Relaxed structures from a DFT study of interstitial Cu at the (11-21) twin boundary in WC-type TaN

They can include metastable forms and reference structures, such as a clean host or a free molecule. Learned potentials proposed many of the starting structures, and made any amorphous part.

A periodic cell (CuN88Ta88), relaxed in r2SCAN with the first 20 atoms held:
177
Lattice="5.0862 6.4738 0 -5.0862 6.4738 0 0 0 29.3503" pbc="T T T"
N 0 4.417 0
N -2.543 7.654 0
N 2.543 7.654 0
N 0 10.891 0
Ta 1.462 3.144 0.832
Ta -1.081 6.381 0.832
Ta 4.005 6.381 0.832
Ta 1.462 9.618 0.832
N -0.186 1.803 1.523
N -2.729 5.04 1.523
N 2.358 5.04 1.523
N -0.186 8.277 1.523
N 0.186 1.803 27.828
N -2.358 5.04 27.828
N 2.729 5.04 27.828
N 0.186 8.277 27.828
Ta -1.462 3.144 28.518
Ta -4.005 6.381 28.518
Ta 1.081 6.381 28.518
Ta -1.462 9.618 28.518
Ta -1.032 3.803 2.064
Ta -3.575 7.04 2.064
Ta 1.512 7.04 2.063
Ta -1.031 10.277 2.064
N -0.188 5.761 2.731
N -2.731 8.998 2.731
N 2.355 8.998 2.731
N -0.188 12.235 2.731
Ta 1.516 4.486 3.393
Ta -1.027 7.723 3.393
Ta 4.059 7.723 3.393
Ta 1.516 10.96 3.393
N -0.187 3.194 4.043
N -2.73 6.432 4.043
N 2.357 6.432 4.042
N -0.187 9.669 4.043
Ta -1.031 5.149 4.688
Ta -3.575 8.386 4.689
Ta 1.512 8.387 4.688
Ta -1.031 11.623 4.688
N -0.185 0.626 5.34
N -2.728 3.863 5.34
N 2.358 3.862 5.339
N -0.185 7.1 5.338
Ta -1.035 2.583 5.99
Ta -3.578 5.82 5.991
Ta 1.509 5.819 5.988
Ta -1.034 9.058 5.989
N -0.188 4.534 6.638
N -2.733 7.775 6.639
N 2.357 7.774 6.636
N -0.187 11.012 6.64
Ta 1.506 3.253 7.29
Ta -1.037 6.487 7.283
Ta 4.05 6.488 7.288
Ta 1.507 9.727 7.289
N -0.193 1.969 7.942
N -2.736 5.203 7.943
N 2.353 5.204 7.936
N -0.187 8.448 7.929
Ta -1.042 3.918 8.592
Ta -3.586 7.155 8.589
Ta 1.508 7.16 8.58
Ta -1.04 10.403 8.588
N -0.195 5.874 9.223
N -2.749 9.126 9.237
N 2.351 9.115 9.24
N -0.189 12.347 9.247
Ta -1.042 1.346 9.888
Ta -3.573 4.595 9.908
Ta 1.495 4.596 9.898
Ta -1.044 7.838 9.866
N -2.736 6.54 10.547
N 2.353 6.543 10.52
N -0.182 9.791 10.517
N -0.219 3.309 10.559
Ta 1.468 2.021 11.182
Ta -1.048 5.266 11.166
Ta 4.068 5.253 11.211
Ta 1.484 8.493 11.188
N -0.206 7.285 11.691
N -0.182 0.695 11.876
N -2.731 3.964 11.875
N 2.32 4.011 11.879
Ta -1.093 9.196 12.441
Ta -1.058 2.606 12.535
Ta 1.504 5.949 12.463
Ta -3.542 5.915 12.585
N -2.811 7.97 13.002
N 2.342 7.902 13.093
N -0.166 11.139 13.114
Cu -0.677 4.767 13.657
Ta 1.489 3.249 13.845
Ta 4.035 6.508 13.85
Ta 1.478 9.733 13.84
N 0.288 6.296 13.929
Ta -1.38 7.223 14.311
N -2.529 5.318 14.742
N 0.07 1.948 14.751
N 2.692 5.266 14.848
N 0.171 8.6 15.009
Ta -1.452 3.222 15.586
Ta -4.037 6.471 15.589
Ta -1.418 9.863 15.564
Ta 1.113 6.555 15.663
N -2.309 7.837 16.191
N 0.179 4.621 16.279
N 2.743 7.856 16.298
N 0.212 11.126 16.315
Ta 1.05 2.635 16.79
Ta -1.492 5.86 16.854
Ta 3.599 5.887 16.851
Ta 1.067 9.142 16.87
N 0.214 0.692 17.502
N -2.329 3.92 17.506
N 2.748 3.92 17.485
N 0.206 7.165 17.537
Ta -1.497 8.447 18.146
Ta -1.49 1.965 18.173
Ta -4.041 5.208 18.183
Ta 1.039 5.192 18.168
N 0.204 3.254 18.809
N -2.336 6.5 18.808
N 2.742 6.496 18.824
N 0.194 9.735 18.827
Ta -1.499 4.542 19.467
Ta -4.037 7.787 19.452
Ta 1.043 7.781 19.471
Ta -1.502 11.019 19.463
N 0.194 5.832 20.116
N -2.348 9.07 20.105
N 2.74 9.071 20.118
N 0.194 12.312 20.117
Ta 1.042 3.88 20.762
Ta -1.502 7.12 20.76
Ta 3.585 7.119 20.765
Ta 1.04 10.356 20.768
N 0.193 1.931 21.41
N -2.351 5.169 21.413
N 2.734 5.167 21.413
N 0.189 8.405 21.415
Ta -1.505 3.219 22.064
Ta -4.048 6.458 22.061
Ta 1.037 6.455 22.064
Ta -1.506 9.693 22.062
N 0.189 4.507 22.713
N -2.355 7.744 22.711
N 2.731 7.744 22.714
N 0.188 10.982 22.714
Ta 1.035 2.557 23.361
Ta -1.508 5.794 23.361
Ta 3.578 5.793 23.362
Ta 1.035 9.03 23.363
N 0.186 0.603 24.011
N -2.358 3.84 24.012
N 2.729 3.84 24.011
N 0.185 7.077 24.012
Ta 1.031 5.13 24.662
Ta -1.512 8.367 24.662
Ta 3.575 8.367 24.663
Ta 1.031 11.604 24.662
N 0.187 3.179 25.308
N -2.356 6.416 25.307
N 2.73 6.415 25.308
N 0.187 9.652 25.308
Ta -1.515 4.474 25.958
Ta -4.058 7.711 25.957
Ta 1.028 7.711 25.958
Ta -1.515 10.948 25.958
N 0.188 5.752 26.62
N -2.355 8.989 26.62
N 2.731 8.989 26.62
N 0.188 12.226 26.62
Ta 1.032 3.797 27.287
Ta -1.511 7.034 27.287
Ta 3.576 7.034 27.287
Ta 1.032 10.271 27.287

A periodic cell (CuN88Ta88), relaxed in r2SCAN with the first 20 atoms held:
177
Lattice="5.0862 6.4738 0 -5.0862 6.4738 0 0 0 29.3503" pbc="T T T"
N 0 4.417 0
N -2.543 7.654 0
N 2.543 7.654 0
N 0 10.891 0
Ta 1.462 3.144 0.832
Ta -1.081 6.381 0.832
Ta 4.005 6.381 0.832
Ta 1.462 9.618 0.832
N -0.186 1.803 1.523
N -2.729 5.04 1.523
N 2.358 5.04 1.523
N -0.186 8.277 1.523
N 0.186 1.803 27.828
N -2.358 5.04 27.828
N 2.729 5.04 27.828
N 0.186 8.277 27.828
Ta -1.462 3.144 28.518
Ta -4.005 6.381 28.518
Ta 1.081 6.381 28.518
Ta -1.462 9.618 28.518
Ta -1.03 3.798 2.063
Ta -3.573 7.035 2.063
Ta 1.513 7.035 2.063
Ta -1.03 10.271 2.063
N -0.184 5.753 2.729
N -2.727 8.99 2.729
N 2.359 8.99 2.729
N -0.184 12.226 2.729
Ta 1.52 4.475 3.393
Ta -1.023 7.711 3.393
Ta 4.063 7.712 3.393
Ta 1.52 10.948 3.393
N -0.181 3.18 4.041
N -2.724 6.417 4.041
N 2.362 6.417 4.041
N -0.181 9.654 4.041
Ta -1.024 5.131 4.688
Ta -3.567 8.368 4.687
Ta 1.519 8.368 4.688
Ta -1.024 11.605 4.688
N -0.177 0.605 5.338
N -2.72 3.842 5.337
N 2.367 3.842 5.336
N -0.177 7.079 5.337
Ta -1.025 2.559 5.989
Ta -3.568 5.796 5.989
Ta 1.518 5.796 5.989
Ta -1.025 9.033 5.989
N -0.178 4.511 6.635
N -2.72 7.746 6.635
N 2.366 7.747 6.636
N -0.176 10.984 6.635
Ta 1.519 3.222 7.285
Ta -1.025 6.46 7.288
Ta 4.061 6.458 7.288
Ta 1.518 9.695 7.288
N -0.178 1.936 7.936
N -2.723 5.171 7.936
N 2.367 5.175 7.934
N -0.177 8.407 7.937
Ta -1.027 3.885 8.585
Ta -3.57 7.123 8.588
Ta 1.516 7.123 8.589
Ta -1.023 10.359 8.586
N -0.18 5.846 9.228
N -2.718 9.075 9.225
N 2.359 9.074 9.24
N -0.18 12.311 9.237
Ta -1.025 1.312 9.888
Ta 1.527 4.551 9.882
Ta -1.026 7.79 9.893
Ta 1.51 11.02 9.888
N -0.175 3.271 10.527
N -2.735 6.494 10.517
N 2.36 6.501 10.534
N -0.18 9.742 10.538
Ta 1.53 1.984 11.188
Ta -1.032 5.221 11.175
Ta 4.054 5.205 11.2
Ta 1.493 8.438 11.204
N 2.4 3.962 11.744
N -0.19 0.691 11.827
N -0.163 7.158 11.848
N -2.756 3.938 11.856
Ta -1.073 2.67 12.462
Ta 1.488 5.829 12.483
Ta -3.569 5.86 12.508
Ta -1.076 9.132 12.542
N -2.527 7.668 12.884
N -0.249 4.68 13.05
N 2.303 7.86 13.084
N -0.187 11.11 13.133
Ta -1.059 6.461 13.816
Ta 4.003 6.528 13.8
Ta 1.438 9.759 13.808
Ta 1.414 2.019 14.232
N -0.546 2.009 14.263
Cu 1.014 4.392 14.593
N -2.471 5.191 14.739
N 0.006 8.562 14.721
N 2.703 5.446 14.932
Ta -1.464 3.258 15.521
Ta -1.497 9.871 15.494
Ta 1.106 6.725 15.556
Ta -3.951 6.39 15.693
N -2.393 7.941 16.206
N 0.141 4.689 16.332
N 2.718 7.97 16.324
N 0.119 11.092 16.321
Ta -1.491 5.916 16.831
Ta 3.578 5.956 16.843
Ta 1.015 9.196 16.832
Ta 1.052 2.664 16.922
N 0.21 0.723 17.53
N -2.358 3.973 17.518
N 2.717 3.993 17.482
N 0.183 7.232 17.472
Ta -1.523 8.502 18.127
Ta -1.521 2.025 18.174
Ta -4.061 5.227 18.203
Ta 1.019 5.27 18.157
N 0.172 3.315 18.842
N -2.349 6.546 18.81
N 2.721 6.553 18.817
N 0.169 9.769 18.82
Ta 1.033 1.343 19.48
Ta -1.518 4.591 19.466
Ta 3.559 4.59 19.459
Ta 1.021 7.831 19.459
N 0.176 5.881 20.111
N -2.364 9.111 20.109
N 2.716 9.111 20.12
N 0.173 12.345 20.127
Ta 1.023 3.921 20.765
Ta -1.517 7.159 20.758
Ta 3.565 7.156 20.767
Ta 1.021 10.39 20.77
N 0.176 1.965 21.419
N -2.367 5.204 21.415
N 2.718 5.203 21.412
N 0.174 8.438 21.412
Ta -1.52 3.251 22.065
Ta -4.062 6.486 22.067
Ta 1.022 6.488 22.062
Ta -1.521 9.724 22.061
N 0.175 4.537 22.714
N -2.367 7.773 22.713
N 2.718 7.772 22.715
N 0.174 11.009 22.716
Ta 1.024 2.582 23.363
Ta -1.519 5.819 23.362
Ta 3.566 5.818 23.363
Ta 1.023 9.055 23.363
N 0.175 0.624 24.014
N -2.368 3.862 24.013
N 2.718 3.862 24.012
N 0.175 7.099 24.012
Ta 1.023 5.149 24.663
Ta -1.52 8.386 24.662
Ta 3.566 8.385 24.664
Ta 1.023 11.622 24.664
N 0.18 3.194 25.309
N -2.363 6.431 25.309
N 2.723 6.431 25.309
N 0.18 9.667 25.309
Ta -1.521 4.486 25.958
Ta -4.064 7.723 25.958
Ta 1.022 7.723 25.958
Ta -1.521 10.96 25.958
N 0.184 5.761 26.621
N -2.359 8.998 26.62
N 2.727 8.998 26.621
N 0.184 12.235 26.621
Ta 1.029 3.803 27.288
Ta -1.514 7.04 27.287
Ta 3.572 7.04 27.288
Ta 1.029 10.277 27.288

A periodic cell (CuN88Ta88), relaxed in r2SCAN with the first 20 atoms held:
177
Lattice="5.0862 6.4738 0 -5.0862 6.4738 0 0 0 29.3503" pbc="T T T"
N 0 4.417 0
N -2.543 7.654 0
N 2.543 7.654 0
N 0 10.891 0
Ta 1.462 3.144 0.832
Ta -1.081 6.381 0.832
Ta 4.005 6.381 0.832
Ta 1.462 9.618 0.832
N -0.186 1.803 1.523
N -2.729 5.04 1.523
N 2.358 5.04 1.523
N -0.186 8.277 1.523
N 0.186 1.803 27.828
N -2.358 5.04 27.828
N 2.729 5.04 27.828
N 0.186 8.277 27.828
Ta -1.462 3.144 28.518
Ta -4.005 6.381 28.518
Ta 1.081 6.381 28.518
Ta -1.462 9.618 28.518
Ta -1.033 3.796 2.067
Ta -3.576 7.033 2.067
Ta 1.51 7.033 2.067
Ta -1.033 10.27 2.067
N -0.189 5.751 2.734
N -2.732 8.988 2.734
N 2.354 8.988 2.734
N -0.189 12.225 2.734
Ta 1.515 4.472 3.396
Ta -1.028 7.709 3.396
Ta 4.058 7.709 3.396
Ta 1.515 10.946 3.396
N -0.188 3.177 4.048
N -2.731 6.414 4.048
N 2.355 6.414 4.049
N -0.188 9.651 4.048
Ta -1.033 5.128 4.694
Ta -3.576 8.365 4.693
Ta 1.51 8.365 4.694
Ta -1.033 11.602 4.694
N -0.188 0.6 5.346
N -2.731 3.837 5.346
N 2.356 3.838 5.346
N -0.187 7.074 5.346
Ta -1.037 2.554 5.996
Ta -3.58 5.79 5.995
Ta 1.507 5.791 5.997
Ta -1.036 9.027 5.995
N -0.19 4.504 6.647
N -2.733 7.741 6.644
N 2.352 7.741 6.649
N -0.19 10.978 6.645
Ta 1.503 3.216 7.295
Ta -1.038 6.451 7.295
Ta 4.045 6.454 7.298
Ta 1.504 9.688 7.298
N -0.196 1.928 7.948
N -2.737 5.162 7.947
N -0.19 8.401 7.946
N 2.349 5.165 7.95
Ta -1.044 3.876 8.599
Ta -3.588 7.112 8.59
Ta 1.502 7.115 8.606
Ta -1.043 10.353 8.594
N -0.193 5.826 9.248
N -2.741 9.069 9.239
N -0.198 12.306 9.245
N 2.343 9.064 9.262
Ta 1.499 4.543 9.902
Ta -1.04 7.772 9.888
Ta 4.033 7.783 9.908
Ta 1.498 11.011 9.898
N -0.21 3.253 10.547
N -2.742 6.483 10.529
N -0.196 9.729 10.539
N 2.336 6.499 10.571
Ta 1.483 1.947 11.164
Ta -1.044 5.19 11.197
Ta 4.036 5.213 11.189
Ta 1.502 8.438 11.234
N -0.212 0.695 11.847
N -0.2 7.141 11.835
N -2.749 3.915 11.89
N 2.322 3.932 11.861
Ta -3.581 5.877 12.506
Ta -1.078 9.121 12.468
Ta -1.082 2.638 12.572
Ta 1.478 5.865 12.565
N -2.725 7.819 13.031
N -0.18 11.124 13.029
N -0.195 4.62 13.062
N 2.288 7.844 13.248
Ta 1.432 3.143 13.695
Ta -1.082 6.511 13.758
Ta 4.111 6.503 13.796
Ta 1.387 9.858 13.825
N -0.246 8.528 14.241
N -0.023 2.008 14.661
N -2.504 5.266 14.714
N 2.973 5.254 14.794
Ta 1.181 7.394 15.182
Cu 1.312 4.972 15.367
Ta -3.97 6.543 15.531
Ta -1.406 9.749 15.495
Ta -1.494 3.281 15.556
N -2.341 7.934 16.215
N 2.808 7.97 16.344
N 0.229 11.145 16.254
N -0.02 4.461 16.433
Ta 1.032 2.66 16.822
Ta 3.609 5.932 16.791
Ta -1.448 5.958 16.766
Ta 1.111 9.246 16.968
N 0.215 0.729 17.471
N -2.324 4.026 17.513
N 2.756 3.978 17.493
N 0.214 7.255 17.472
Ta 1.024 5.27 18.115
Ta -1.493 8.501 18.128
Ta -1.472 2.023 18.189
Ta -4.025 5.281 18.152
N 0.213 3.303 18.82
N 2.741 6.54 18.786
N -2.327 6.561 18.781
N 0.178 9.803 18.845
Ta -1.491 4.606 19.447
Ta 3.578 4.6 19.44
Ta 1.055 1.355 19.452
Ta 1.041 7.828 19.453
N 0.201 5.88 20.091
N -2.346 9.118 20.096
N 2.744 9.125 20.114
N 0.197 12.357 20.102
Ta 1.045 3.926 20.747
Ta -1.498 7.165 20.748
Ta 3.586 7.159 20.756
Ta 1.042 10.404 20.757
N 0.197 1.972 21.404
N -2.348 5.211 21.402
N 2.736 5.208 21.398
N 0.193 8.447 21.405
Ta -1.503 3.257 22.053
Ta -4.045 6.494 22.054
Ta 1.039 6.492 22.052
Ta -1.505 9.729 22.052
N 0.191 4.54 22.702
N -2.352 7.777 22.703
N 2.733 7.777 22.706
N 0.19 11.015 22.705
Ta 1.037 2.586 23.354
Ta -1.506 5.824 23.353
Ta 3.58 5.823 23.354
Ta 1.036 9.06 23.355
N 0.187 0.629 24.005
N -2.356 3.866 24.005
N 2.73 3.866 24.004
N 0.188 7.102 24.004
Ta 1.032 5.152 24.656
Ta -1.51 8.389 24.656
Ta 3.576 8.389 24.657
Ta 1.033 11.626 24.657
N 0.188 3.197 25.303
N -2.355 6.434 25.303
N 2.731 6.433 25.303
N 0.188 9.67 25.303
Ta -1.515 4.488 25.954
Ta -4.058 7.725 25.954
Ta 1.028 7.725 25.954
Ta -1.515 10.962 25.954
N 0.189 5.762 26.616
N -2.354 8.999 26.616
N 2.732 8.999 26.617
N 0.189 12.236 26.617
Ta 1.032 3.804 27.284
Ta -1.511 7.041 27.284
Ta 3.575 7.041 27.284
Ta 1.032 10.277 27.284

A periodic cell (CuN88Ta88), relaxed in r2SCAN with the first 20 atoms held:
177
Lattice="5.0862 6.4738 0 -5.0862 6.4738 0 0 0 29.3503" pbc="T T T"
N 0 4.417 0
N -2.543 7.654 0
N 2.543 7.654 0
N 0 10.891 0
Ta 1.462 3.144 0.832
Ta -1.081 6.381 0.832
Ta 4.005 6.381 0.832
Ta 1.462 9.618 0.832
N -0.186 1.803 1.523
N -2.729 5.04 1.523
N 2.358 5.04 1.523
N -0.186 8.277 1.523
N 0.186 1.803 27.828
N -2.358 5.04 27.828
N 2.729 5.04 27.828
N 0.186 8.277 27.828
Ta -1.462 3.144 28.518
Ta -4.005 6.381 28.518
Ta 1.081 6.381 28.518
Ta -1.462 9.618 28.518
Ta -1.032 3.804 2.067
Ta -3.575 7.041 2.066
Ta 1.511 7.041 2.066
Ta -1.032 10.277 2.066
N -0.189 5.762 2.734
N -2.732 8.999 2.734
N 2.354 8.999 2.734
N -0.189 12.236 2.734
Ta 1.515 4.488 3.397
Ta -1.028 7.724 3.396
Ta 4.058 7.725 3.397
Ta 1.515 10.961 3.397
N -0.188 3.196 4.048
N -2.731 6.433 4.048
N 2.355 6.433 4.048
N -0.188 9.67 4.047
Ta -1.033 5.152 4.694
Ta -3.576 8.388 4.694
Ta 1.51 8.389 4.694
Ta -1.033 11.625 4.694
N -0.187 0.628 5.345
N -2.73 3.865 5.347
N 2.356 3.865 5.346
N -0.187 7.102 5.346
Ta -1.037 2.586 5.997
Ta -3.58 5.822 5.997
Ta 1.506 5.824 5.997
Ta -1.036 9.059 5.996
N -0.191 4.54 6.649
N -2.733 7.777 6.645
N 2.352 7.777 6.648
N -0.19 11.014 6.646
Ta 1.503 3.257 7.297
Ta -1.039 6.492 7.298
Ta 4.045 6.493 7.296
Ta 1.505 9.729 7.299
N -0.197 1.971 7.947
N 2.348 5.211 7.949
N -0.193 8.446 7.946
N -2.735 5.208 7.952
Ta -1.045 3.926 8.603
Ta -3.586 7.159 8.594
Ta 1.498 7.165 8.602
Ta -1.042 10.404 8.594
N -2.744 9.124 9.237
N -0.197 12.356 9.248
N -0.201 5.88 9.259
N 2.346 9.118 9.255
Ta -1.055 1.355 9.899
Ta -3.578 4.599 9.91
Ta 1.491 4.605 9.904
Ta -1.042 7.827 9.898
N -0.213 3.303 10.53
N -0.177 9.803 10.507
N -2.741 6.539 10.565
N 2.328 6.561 10.569
Ta 1.472 2.023 11.161
Ta -1.023 5.27 11.235
Ta 4.025 5.28 11.199
Ta 1.493 8.501 11.223
N 2.325 4.025 11.837
N -0.215 0.728 11.88
N -2.756 3.978 11.859
N -0.214 7.255 11.878
Ta -1.11 9.245 12.384
Ta -1.032 2.659 12.528
Ta -3.609 5.933 12.559
Ta 1.448 5.957 12.585
N 0.021 4.46 12.917
N -2.809 7.97 13.006
N 2.341 7.934 13.137
N -0.229 11.145 13.097
Ta 1.494 3.281 13.794
Ta 3.97 6.543 13.82
Ta 1.408 9.752 13.855
Cu -1.31 4.971 13.984
Ta -1.187 7.392 14.172
N -2.97 5.262 14.555
N 2.504 5.265 14.636
N 0.023 2.007 14.688
N 0.245 8.529 15.107
Ta -1.387 9.859 15.525
Ta -4.112 6.504 15.555
Ta 1.082 6.511 15.591
Ta -1.432 3.141 15.655
N -2.288 7.844 16.103
N 0.195 4.62 16.289
N 2.725 7.82 16.32
N 0.181 11.124 16.321
Ta 1.082 2.638 16.779
Ta -1.478 5.865 16.785
Ta 3.58 5.877 16.844
Ta 1.078 9.121 16.882
N 0.211 0.695 17.504
N -2.322 3.932 17.489
N 2.749 3.915 17.461
N 0.2 7.142 17.515
Ta -1.502 8.438 18.117
Ta -1.483 1.947 18.187
Ta -4.036 5.213 18.162
Ta 1.043 5.191 18.153
N 0.21 3.253 18.803
N -2.336 6.499 18.78
N 2.741 6.483 18.822
N 0.196 9.729 18.812
Ta -1.499 4.543 19.449
Ta -4.033 7.784 19.442
Ta 1.039 7.773 19.462
Ta -1.498 11.011 19.453
N 0.193 5.827 20.102
N -2.343 9.065 20.088
N 2.741 9.069 20.112
N 0.198 12.306 20.105
Ta -1.502 7.116 20.744
Ta 1.044 3.876 20.752
Ta 3.588 7.112 20.76
Ta 1.043 10.353 20.756
N 0.196 1.928 21.402
N -2.349 5.166 21.4
N 2.737 5.162 21.404
N 0.19 8.401 21.404
Ta -1.503 3.216 22.056
Ta -4.045 6.455 22.053
Ta 1.038 6.451 22.055
Ta -1.504 9.688 22.053
N 0.19 4.504 22.704
N -2.353 7.741 22.701
N 2.733 7.741 22.707
N 0.19 10.979 22.705
Ta 1.037 2.554 23.354
Ta -1.507 5.792 23.354
Ta 3.58 5.79 23.356
Ta 1.036 9.028 23.356
N 0.188 0.601 24.005
N -2.356 3.838 24.005
N 2.731 3.837 24.004
N 0.187 7.074 24.005
Ta 1.033 5.128 24.657
Ta -1.51 8.365 24.656
Ta 3.576 8.365 24.657
Ta 1.033 11.602 24.657
N 0.188 3.177 25.302
N -2.355 6.414 25.302
N 2.731 6.414 25.303
N 0.188 9.651 25.303
Ta -1.515 4.473 25.954
Ta -4.058 7.71 25.954
Ta 1.028 7.709 25.955
Ta -1.515 10.946 25.954
N 0.189 5.751 26.617
N -2.354 8.988 26.616
N 2.732 8.988 26.617
N 0.189 12.225 26.617
Ta 1.033 3.796 27.284
Ta -1.51 7.033 27.284
Ta 3.576 7.033 27.284
Ta 1.033 10.27 27.284

A slab (CuN88Ta88, net moment 1 μB), relaxed in r2SCAN with the first 20 atoms held:
177
Lattice="5.0862 6.4738 0 -5.0862 6.4738 0 0 0 41.15" pbc="T T F"
N 0.192 1.809 18.744
N -2.351 5.046 18.744
N 2.735 5.046 18.744
N 0.192 8.283 18.744
Ta -1.455 3.15 19.436
Ta -3.998 6.387 19.436
Ta 1.088 6.387 19.436
Ta -1.455 9.624 19.436
N 0.006 4.425 20.268
N -2.537 7.662 20.268
N 2.549 7.662 20.268
N 0.006 10.899 20.268
Ta 1.469 3.154 21.1
Ta -1.074 6.39 21.1
Ta 4.012 6.39 21.1
Ta 1.469 9.627 21.1
N -0.179 1.813 21.79
N -2.722 5.05 21.79
N 2.364 5.05 21.79
N -0.179 8.287 21.79
Cu 1.415 4.138 5.473
Ta -1.405 3.272 6.481
Ta -3.973 6.489 6.503
Ta 1.056 6.558 6.471
Ta -1.471 9.717 6.471
N 0.122 4.697 7.139
N -2.397 7.905 7.14
N 2.678 7.945 7.053
N 0.129 11.157 7.072
Ta 3.565 5.93 7.646
Ta 1.028 2.676 7.684
Ta -1.522 5.938 7.679
Ta 1.025 9.176 7.673
N 0.205 0.721 8.319
N -2.333 3.976 8.318
N 2.761 3.962 8.321
N 0.198 7.22 8.341
Ta -1.526 2.009 8.997
Ta -4.068 5.24 9.006
Ta 1.024 5.248 9.003
Ta -1.521 8.474 9.017
N 2.736 6.527 9.649
N 0.189 3.285 9.67
N -2.358 6.522 9.678
N 0.191 9.765 9.661
Ta 1.026 1.332 10.323
Ta -1.514 4.572 10.317
Ta 3.572 4.575 10.309
Ta 1.03 7.812 10.315
N 0.185 5.863 10.967
N -2.361 9.101 10.969
N 2.727 9.1 10.964
N 0.181 12.336 10.966
Ta 1.028 3.907 11.62
Ta -1.515 7.143 11.625
Ta 3.571 7.145 11.617
Ta 1.029 10.381 11.62
N 0.179 1.954 12.278
N -2.364 5.19 12.279
N 2.723 5.192 12.273
N 0.181 8.43 12.277
Ta -1.514 3.242 12.931
Ta -4.058 6.478 12.932
Ta 1.03 6.479 12.93
Ta -1.514 9.716 12.93
N 0.182 4.528 13.585
N -2.361 7.765 13.586
N 2.725 7.765 13.584
N 0.182 11.002 13.585
Ta 1.029 2.576 14.24
Ta -1.513 5.812 14.241
Ta 3.572 5.813 14.239
Ta 1.029 9.049 14.24
N 0.182 0.621 14.893
N -2.361 3.857 14.894
N 2.725 3.858 14.893
N 0.182 7.095 14.893
Ta 1.029 5.146 15.549
Ta -1.514 8.383 15.549
Ta 3.572 8.383 15.549
Ta 1.029 11.62 15.549
N 0.186 3.192 16.198
N -2.357 6.429 16.198
N 2.729 6.429 16.198
N 0.186 9.666 16.198
Ta -1.515 4.486 16.856
Ta -4.058 7.723 16.856
Ta 1.028 7.723 16.855
Ta -1.515 10.96 16.855
N 0.192 5.763 17.52
N -2.351 9 17.52
N 2.735 9 17.52
N 0.192 12.237 17.52
Ta 1.038 3.806 18.189
Ta -1.505 7.043 18.189
Ta 3.581 7.043 18.189
Ta 1.038 10.28 18.189
Ta -1.025 3.81 22.346
Ta -3.568 7.047 22.346
Ta 1.519 7.047 22.346
Ta -1.025 10.284 22.346
N -0.179 5.767 23.015
N -2.722 9.004 23.015
N 2.364 9.004 23.015
N -0.179 12.24 23.015
Ta 1.528 4.49 23.68
Ta -1.015 7.727 23.68
Ta 4.071 7.727 23.68
Ta 1.528 10.964 23.68
N -0.173 3.196 24.337
N -2.716 6.433 24.337
N 2.37 6.433 24.337
N -0.173 9.67 24.337
Ta -1.016 5.15 24.987
Ta -3.559 8.387 24.987
Ta 1.527 8.387 24.987
Ta -1.016 11.624 24.987
N -0.169 0.624 25.641
N -2.712 3.861 25.641
N 2.374 3.861 25.641
N -0.169 7.098 25.641
Ta -1.017 2.579 26.296
Ta -3.56 5.816 26.296
Ta 1.526 5.816 26.296
Ta -1.017 9.053 26.296
N -0.169 4.532 26.95
N -2.712 7.769 26.95
N 2.374 7.769 26.95
N -0.169 11.006 26.95
Ta 1.526 3.245 27.605
Ta -1.017 6.482 27.605
Ta 4.07 6.482 27.605
Ta 1.526 9.719 27.605
N -0.168 1.958 28.259
N -2.711 5.195 28.259
N 2.376 5.195 28.259
N -0.168 8.432 28.259
Ta -1.014 3.91 28.914
Ta -3.558 7.147 28.914
Ta 1.529 7.147 28.914
Ta -1.014 10.384 28.914
N -0.167 5.863 29.567
N -2.71 9.1 29.567
N 2.376 9.1 29.567
N -0.167 12.337 29.567
Ta -1.02 1.338 30.22
Ta -3.563 4.575 30.22
Ta 1.523 4.575 30.22
Ta -1.02 7.812 30.22
N -0.174 3.297 30.871
N -2.717 6.534 30.871
N 2.369 6.534 30.871
N -0.174 9.771 30.871
Ta 1.529 2.013 31.536
Ta -1.014 5.25 31.536
Ta 4.072 5.25 31.536
Ta 1.529 8.486 31.536
N -0.181 0.725 32.187
N -2.724 3.962 32.187
N 2.362 3.962 32.187
N -0.181 7.199 32.187
Ta -1.004 2.657 32.864
Ta -3.547 5.894 32.864
Ta 1.539 5.894 32.864
Ta -1.004 9.131 32.864
N -0.122 4.687 33.43
N -2.665 7.924 33.43
N 2.421 7.924 33.43
N -0.122 11.161 33.43
Ta 1.362 3.209 34.163
Ta -1.181 6.446 34.163
Ta 3.905 6.446 34.163
Ta 1.362 9.683 34.163
N -0.159 2.066 34.648
N -2.702 5.303 34.648
N 2.384 5.303 34.648
N -0.159 8.54 34.648
